First-principles data

Within r2SCAN+D4, GeSeS in P21/c is found to have a formation energy of -0.3 eV per atom.
Within r²SCAN, AgCuCdSnSe4 in I-4 is found to have a volume of 26 Å³ per atom.
Within HSE06, CsPO2N2H4 in P43212 is found to have a computed least direct gap of 6.36 eV.
Within r²SCAN, La5As4S in Immm is found to have a magnetic moment of 0.0 μB per atom.
Within r²SCAN, SrCaPb in Pnma is found to have an electron-phonon coupling λ with 0.05 electrons per atom in r2SCAN of 0.17, a logarithmic mean energy of the phonons that couple with 0.05 electrons per atom in r2SCAN of 9.1 meV, a superconducting temperature by anisotropic theory with 0.05 electrons per atom in r2SCAN of 0.0 K and a superconducting temperature with 0.05 electrons per atom in r2SCAN of 0.0 K.
Sr3Ag2 in R-3 was studied in r2SCAN+rVV10, where its spin polarisation of the current, negative for the minority spin equals 0.00 %, its root-mean-square Fermi velocity equals 3.57 10⁵ m/s, its lowest plasma frequency of any direction equals 2.22 eV, its resistivity times mean free path equals 31.7 10⁻¹⁶ Ω m², its resistivity times mean free path, along the best axis equals 25.7 10⁻¹⁶ Ω m² and its resistivity times mean free path, along the worst axis equals 35.9 10⁻¹⁶ Ω m².
Within HSE06, Hg2CdO2(SO4) in P-1 is found to have a computed least direct gap of 3.27 eV.
A (20-21)-oriented surface of DyNi6Si4 in P-6m2 (spin-unpolarized) was studied in r²SCAN, where its surface energy equals 1.7 J/m².
Rb2HgSnTe4 in I-42m was studied in HSE06, where its computed band gap equals 1.3 eV.
Within r²SCAN, a (101)-oriented surface of Hf2Ti3C4 in C2/m is found to have a work function of 3.8 eV.
HgCrTeO6 in C2/c was studied in HSE06 (remark: without scattering by spins), where its lattice thermal conductivity along a at 300 K by the Boltzmann equation in HSE06 equals 7.07 W/(m K), its lattice thermal conductivity along b at 300 K by the Boltzmann equation in HSE06 equals 5.97 W/(m K), its lattice thermal conductivity along c at 300 K by the Boltzmann equation in HSE06 equals 2.80 W/(m K), its mean lattice thermal conductivity with one isotope of each element at 300 K by the Boltzmann equation in HSE06 equals 5.41 W/(m K) and its lattice thermal conductivity in its best direction at 300 K by the Boltzmann equation in HSE06 equals 7.44 W/(m K).
A (01-11)-oriented surface of EuGe2-type calcium disilicide in P-3m1 was studied in r2SCAN+rVV10, where its work function equals 4.0 eV.
LaCuAl3 in I4mm was studied in r²SCAN, where its volume equals 20 Å³ per atom.
Cd2SiS4 in I-4 (carriers: both) was studied in full matrix elements in PBEsol, on HSE06's bands, where its electron mobility from full matrix elements equals 190 cm²/(V s) and its hole mobility from full matrix elements equals 13 cm²/(V s).
Ca2NiWO6 in P21/c was studied in r2SCAN+U, where its free path beyond which half of the heat is carried at 300 K by the Boltzmann equation in r2SCAN+U equals 33.4 nm and its share of the heat-carrying phonons' scattering that is by four-phonon collisions at 300 K by the Boltzmann equation in r2SCAN+U equals 6.1 %.
Within r²SCAN, HfCrB4 in Cmmm is found to have a largest atomic moment of 1.20 μB, a magnetisation of 0.00 T, a size of the spin polarisation at Fermi level of 0.00 % and a lead of parallel spins over the best other order of -14 meV per magnetic atom.
Within r²SCAN, BiTa7O19 in P-6c2 is found to have a formation energy of -3.0 eV per atom.
YSc4Zr in Amm2 was studied in PBEsol, where its formation energy equals 0.0 eV per atom.
Within r²SCAN, a (103)-oriented surface of CaZr2Ir2 in I4/mmm is found to have a surface energy of 1.3 J/m².
Sc2TcSi2 in P4/mbm was studied in r²SCAN, where its bulk modulus equals 140 GPa.
ZnIn5S8 in F-43m was studied in r2SCAN+rVV10, where its magnetic moment equals 0.0 μB per atom.
Within r2SCAN+rVV10, ErBi2O4I in P4/mmm is found to have a formation energy of -2.2 eV per atom.
Within Meep, on r2SCAN, Bi6VO12 in R-3 is found to have a wire-grid extinction ratio at 193 nm of 35.6 dB and a wire-grid transmittance at 193 nm of 27 %.
Within r²SCAN, Sc2ZrN3 in I4/mmm is found to have a share of the positive part of the expansion at 300 K that modes with a negative Grüneisen parameter cancel, by r2SCAN of 0.00 %, a mean linear thermal expansion at 300 K in the full quasi-harmonic approximation by r2SCAN of 7.0 10⁻⁶/K and a thermal pressure coefficient from 300 to 1000 K by r2SCAN of 5.51 MPa/K.